Relaxed structures from a DFT study of the reaction AlCl3* → AlCl2* + Cl* on Al/Ni-terminated NiAl(110) precovered with 3.2 CH2CHCH2 per nm²

They can include metastable forms and reference structures, such as a clean host or a free molecule. Learned potentials proposed many of the starting structures, and made any amorphous part.

A slab (Al32C9H15Ni32), relaxed in rev-vdW-DF2 with the first 32 atoms held:
88
Lattice="9.9787 0 0 -3.3262 9.408 0 0 0 22.5" pbc="T T F"
Ni 0 0 6
Al 2.495 0 6
Ni 4.989 0 6
Al 7.484 0 6
Al -0.832 2.352 6
Ni 1.663 2.352 6
Al 4.158 2.352 6
Ni 6.652 2.352 6
Ni -1.663 4.704 6
Al 0.832 4.704 6
Ni 3.326 4.704 6
Al 5.821 4.704 6
Al -2.495 7.056 6
Ni 0 7.056 6
Al 2.495 7.056 6
Ni 4.989 7.056 6
Al 0.832 1.176 8.037
Ni 3.326 1.176 8.037
Al 5.821 1.176 8.037
Ni 8.316 1.176 8.037
Ni 0 3.528 8.037
Al 2.495 3.528 8.037
Ni 4.989 3.528 8.037
Al 7.484 3.528 8.037
Al -0.832 5.88 8.037
Ni 1.663 5.88 8.037
Al 4.158 5.88 8.037
Ni 6.653 5.88 8.037
Ni -1.663 8.232 8.037
Al 0.832 8.232 8.037
Ni 3.326 8.232 8.037
Al 5.821 8.232 8.037
Al 9.147 2.334 10.005
Ni 6.648 2.359 10.01
Ni 8.293 4.689 10.032
Ni -0.011 7.07 10.013
Ni -3.295 9.382 10.018
Al 2.487 0.022 10.105
Ni 4.979 0.02 10.068
Al 4.126 2.335 10.103
Al 0.838 4.716 10.075
Ni 3.287 4.697 10.088
Al 5.838 4.733 10.051
Al 7.48 7.03 10.081
Al 2.499 7.086 10.07
Ni 4.989 7.069 10.066
Al 4.134 9.401 10.066
Ni 1.689 2.379 10.16
Ni -0.088 3.465 11.924
Ni 5.012 3.571 11.916
Ni 8.326 1.208 11.962
Al -0.778 5.814 12.009
Al 4.164 5.873 12.003
Al 0.763 8.257 12.01
Al 5.817 8.293 12.011
Al 0.796 1.152 12.088
Al 5.843 1.218 12.09
Al 7.466 3.511 12.142
Ni 1.637 6.035 12.097
Ni -1.69 8.133 12.117
Ni 6.609 5.889 12.243
Ni 3.395 8.255 12.229
Ni 3.355 1.146 12.253
Al 2.437 3.622 12.263
C 1.747 6.593 14.06
C 3.107 7.145 14.113
C -1.784 7.617 14.091
C 2.593 1.766 14.25
C 6.904 6.92 14.157
C 3.796 1.041 14.303
C 2.491 3.228 14.295
C 6.757 5.518 14.283
H 3.911 6.423 14.333
C 3.404 8.52 14.272
H 1.663 1.21 14.433
H 6.033 7.542 14.404
H -0.966 6.979 14.464
H 1.01 7.313 14.452
H 3.751 0.003 14.641
H 4.696 1.583 14.613
H 7.636 4.933 14.573
H 1.627 5.64 14.588
H -1.778 8.57 14.637
H 4.394 8.821 14.621
H 2.608 9.178 14.622
H 1.553 3.575 14.748
H 5.814 5.113 14.656
H 3.365 3.713 14.754
